Computed values

r²SCAN+rVV10 run on SiH3(NMe2) adsorbed on hydroxylated monoclinic ZrO2(-111), with 2.3 terminal OH, 2.3 bridging OH and 2.3 H2O per nm², intact molecule, surface coverage 0.75 nm^-2 finished: shortest N-Zr bond length between adsorbate and surface = 2.38 Å, shortest H-Zr bond length between adsorbate and surface = 2.07 Å, shortest Si-O bond length between adsorbate and surface = 1.83 Å, largest-magnitude change in Si-H bond length on adsorption (signed) = 0.208 Å, largest-magnitude change in Si-N bond length on adsorption (signed) = 0.174 Å, largest-magnitude change in C-N bond length on adsorption (signed) = 0.030 Å